The point defect Zn_Ga (6-fold site) in intermetallic Ni6Ga8Al (space group R-3) (1/16 substitution) was studied in r2SCAN+rVV10, where its energy of substitution equals 0.39 eV.
The point defect C_N (next to 4 Al) in tungsten molybdenum aluminum nitride (WMoAl2N4) (space group P3m1) (1/16 substitution) was studied in HSE06 (remark: doubtful: it includes the strain energy of another functional's geometry), where its energy of substitution equals 4.50 eV.
Pt substituting for Rh (next to 10 Ir and 2 Rh) in Ir5Rh3 (space group Cmmm) (1 in 12) was studied in r2SCAN, where its energy of substitution equals 0.33 eV.
The point defect Pd_Sb (site 2 of 3) in SbTe (space group P-3m1) (1/24 substitution) was studied in r2SCAN+D3(BJ), where its energy of substitution equals 0.07 eV.
Within r2SCAN+SOC, the point defect Br_Se in scandium selenide (Sc5Se4) (space group I4/m) (1/12 substitution) (remark: doubtful: it includes the strain energy of another functional's geometry) is found to have an energy of substitution of 1.51 eV.
Within PBEsol, Mn substituting for Li (site 2 of 2) in Cs2Li3GaO4 (space group Ibam) (1 in 12) is found to have an energy of substitution of 3.78 eV.
Within BEEF-vdW, the point defect W_Hf in aluminum hafnium niobium carbide (Al4Hf2NbC6) (space group R-3m) (1/8 substitution) (remark: doubtful: it includes the strain energy of another functional's geometry) is found to have an energy of substitution of 2.62 eV.
Within PET-MAD-S 1.6 (machine-learned potential), the point defect Cl_Ge in hexagonal-diamond Ge (space group P63/mmc) (1/36 substitution) is found to have an energy of substitution of 1.75 eV.
Within MACE-MPA-0 (machine-learned potential), the point defect Pb_Na (site 1 of 2) in KNa2SbCl6 (space group R3) (1/8 substitution) is found to have an energy of substitution of 1.73 eV.
Within vdW-DF3-opt1, Ca substituting for Pd in PdSe2 (space group Pa-3) (1 in 8) (remark: doubtful) is found to have an energy of substitution of -2.24 eV.
The point defect Bi_Sn (5-fold site) in intermetallic SrRh2Sn2 (space group Cmme) (1/12 substitution) was studied in HSE06, where its energy of substitution equals 0.62 eV.
The point defect Sn_In (site 1 of 6) in indium aluminum nitride (In3AlN4) (space group P3m1) (1/18 substitution) was studied in r2SCAN, where its energy of substitution equals 0.51 eV.
Within HSE06, the point defect Se_S (next to 2 As) in As2S5 (space group Fdd2) (1/30 substitution) is found to have an energy of substitution of 0.04 eV.
Within LDA, the point defect Y_Zr in CdI2-type ZrTe2 (1/9 substitution) (remark: doubtful: it includes the strain energy of another functional's geometry) is found to have an energy of substitution of -0.59 eV.
The point defect As_S in Be2Zn3SSe4 (space group I-4m2) (1/5 substitution) was studied in PBEsol, where its energy of substitution equals 2.61 eV.
Within r2SCAN, the point defect S_C (next to 1 Cr and 5 Mo) in molybdenum chromium carbide (Mo5CrC6) (space group Imm2) (1/12 substitution) is found to have an energy of substitution of 0.16 eV.